First-principles data

MACE-MPA-0+D3(BJ) (machine-learned potential) gives MgGa2Se2S2 (C2) a bulk modulus of 45 GPa.

DFT-PBEsol predicts that Mn2SbBi (R-3m, No. 166) (at the lattice parameters of Sc2SbBi) has a bulk modulus of 30 GPa.

PET-OMat-S (machine-learned potential) predicts that Ti2CoPt2CuAl2 (P-4m2, No. 115) (remark: not the ground state) has a bulk modulus of 165 GPa.

DFT-PBEsol predicts that Al5PtPd2 (I4/mmm, No. 139) has a bulk modulus of 151 GPa.

MACE-MPA-0 (machine-learned potential) gives MoAg (R-3m) a bulk modulus of 149 GPa.

DFT-PBEsol predicts that NbRu2Zn (Fm-3m, No. 225) has a bulk modulus of 242 GPa.

PET-OMAD-S (machine-learned potential) gives V3C (Cmcm, No. 63) a bulk modulus of 241 GPa.

MACE-MPA-0 (machine-learned potential) predicts that SrPbLa2CoTe2O12 (R3, No. 146) has a bulk modulus of 100 GPa.

DFT-HSE06 predicts that YPdAl5 (P4/mmm, No. 123) has a bulk modulus of 95 GPa.

DFT-PBEsol gives Au5Ge (R32, No. 155) a bulk modulus of 154 GPa.

DFT-PBEsol gives NbCu2 (Fd-3m, No. 227) a bulk modulus of 182 GPa.

DFT-PBEsol predicts that Hg2Zn4SeTe5 (P3m1, No. 156) has a bulk modulus of 48 GPa.

DFT-r2SCAN predicts that Zr5Zn2Al (I4/mmm, No. 139) has a bulk modulus of 104 GPa.

DFT-r2SCAN gives Ta5WMo6 (Immm, No. 71) a bulk modulus of 251 GPa.

SevenNet-0 (machine-learned potential) predicts that MgHg2S3 (Cc, No. 9) has a bulk modulus of 49 GPa.

PET-OMat-S (machine-learned potential) predicts that InGa4As3P2 (R3m, No. 160) has a bulk modulus of 62 GPa.

DFT-PBEsol predicts that Hf3Al (Pm-3n, No. 223) has a bulk modulus of 115 GPa.

DFT-PBEsol gives Ta2CrMn (Fm-3m, No. 225) a bulk modulus of 248 GPa.

DFT-PBEsol gives Nb3TaMo4 (P4/mmm) a bulk modulus of 236 GPa.

PET-OMat-S (machine-learned potential) gives Pt5Ni4 (C2/m, No. 12) a bulk modulus of 215 GPa.

DFT (LDA) predicts that Mg3CuN (Pm-3m) has a bulk modulus of 88 GPa.

DFT-PBEsol predicts that Pt8Cu (I4/mmm, No. 139) has a bulk modulus of 276 GPa.

DFT-r2SCAN predicts that HfGeN2O (I4mm) has a bulk modulus of 159 GPa.

DFT (LDA) predicts that Rb3ClBr2 (P-3m1) (on the lattice of Cs3ClBr2) has a bulk modulus of 10 GPa.